First-principles data

Formula & Symmetry & System & Theory & Calculated lowest direct band-gap energy E$_{dir}$ [eV] \\
\hline
trigonal ordered Hf$_{0.5}$Zr$_{0.5}$S$_{0.75}$Se$_{1.25}$ & P3m1 & +1.5% isotropic strain within the (0001) plane & HISS & 2.240 \\
orthorhombic ordered In$_{0.4}$Al$_{0.4}$Ga$_{0.2}$P$_{0.8}$As$_{0.2}$ & Imm2 & - & B3LYP & 2.463 \\
barium hexafluorostannate & Fm-3m, no. 225 & +1.6% isotropic strain within the (001) plane & PBEsol+D3 & 5.288 \\
Al4PAs3 & R3m & - & MS-PBEl & 2.573 \\